Calculated properties

Li2MgN2Zn [R3m] by PBEsol -> V/N 9.9 Å^3/atom
Mn2HgGa [P4/mmm] by PBEsol+SOC -> calculated band gap E_g 0.00 eV
Ba3CdSn3Sr3Zn2 [Imm2] by r2SCAN -> lattice constant a 5.808 Å, lattice parameter b 17.43 Å, c 8.209 Å, mass density 5.093 g cm⁻³, mean nearest-neighbour distance 3.539 Å
As3In4N [Pmm2], -0.75% biaxial strain in the (001) plane by HSE06 -> DOS near E_F (about ±0.2 eV) 0.015 states/eV per atom